Formula; System; Method; Remark; Minimum intra-cluster Bi-Bi bond length [Å]; Nearest-neighbor distance to a surface P atom [Å]; Overall charge state of the cluster from Bader charge analysis [e]; net spin magnetization of the cluster by Hirshfeld partitioning [μB]; Cluster–support adhesion energy, E_adh (gas-phase cluster fixed in the adsorbed geometry as reference, positive for binding) [eV]
6-atom bismuth nucleus on the clean InP(110) surface; energetically preferred flat adsorption geometry; r2SCAN+rVV10; the flat form isn't level; 2.99; 2.63; 0.47; 0.0; 7.34